First-principles data

bare α-quartz SiO<sub>2</sub>(0001), closed by siloxane bridges, band of the Si-N stretch of N bonded to two C and Si (mixed with the symmetric N-C stretch of CH3 bonded to N; motion of the slab's own bonds; one mode per cell) at the reacting site after the step SiMe3(NMe2) → SiMe3* + NMe2*, 1.4 nm² cell by r2SCAN+rVV10 (remark: the product may have lower forms) -> mean length of the stretching bonds 1.716 Å, Cartesian force constant between the bond's two atoms (along the bond) 20.8 eV/Å²